- 4H-SiC, vanadium substituting for silicon paired with the hydrogen interstitial, 4H polytype, charge -1, spin 1/2, on the hexagonal site of Si, about Cs symmetry, nucleus: Si with 4 C at 1.87 to 1.92 Å and 1 H at 1.92 Å, 2.98 Å from the atom with the most spin, mean of 2 alike: DD-PBE0 on HSE06 geometries (remark: a mean over unlike nuclei or directions; the isotropic part lacks core polarization) isotropic ²⁹Si hyperfine coupling a -27.3 MHz, axial ²⁹Si hyperfine coupling b (A∥ = a + 2b) -1.47 MHz
- diamond cubic Si, Se_Si–Se_Si complex, charge +1, spin 1/2, about D3d symmetry, nucleus: Si with 4 Si at 2.35 to 2.36 Å, 3.86 Å from the atom with the most spin, mean of 6 alike: DD-PBE0 on HSE06 geometries (remark: probably depends on the cell's size; sensitive to the k-mesh; the isotropic part lacks core polarization) isotropic ²⁹Si hyperfine coupling a -13.6 MHz, axial ²⁹Si hyperfine coupling b (A∥ = a + 2b) -0.40 MHz